Q: What does ωB97M-V without VV10//ωB97X-D3(BJ) give for gaseous Rh(CO)3 (name: tricarbonylrhodium) (remark: not checked against measurements)?
A: The orientationally averaged static electronic polarizability is 12.6 Å³.

Task: estimate the ωB97M-V without VV10//ωB97X-D3(BJ) result for gaseous tBu-amd (name: the neutral radical of the N,N'-di-tert-butylacetamidinato ligand) (remark: not checked against measurements).
Answer: orientationally averaged static electronic polarizability 21.6 Å³

Task: estimate the ωB97M-V without VV10//ωB97X-D3(BJ) result for gaseous TaCl5(PMe3) (name: pentachloro(trimethylphosphine)tantalum) (remark: not checked against measurements).
Answer: orientationally averaged static electronic polarizability 26.8 Å³

Task: estimate the ωB97M-V without VV10//ωB97X-D3(BJ) result for gaseous Rh(EtCp)(cod) (name: (1,5-cyclooctadiene)(ethylcyclopentadienyl)rhodium) (remark: not checked against measurements).
Answer: orientationally averaged static electronic polarizability 29.3 Å³